YCoO2S (No. 25), at 4.5 GPa | rev-vdW-DF2 | density of states within about 0.4 eV of the Fermi level 0.484 states/eV per atom
Fe4Co3Pd (P4/mmm), P4/mmm order with 33% unlike pairs | DFT (LDA) (remark: doubtful) | density of states within about 0.4 eV of the Fermi level 1.149 states/eV per atom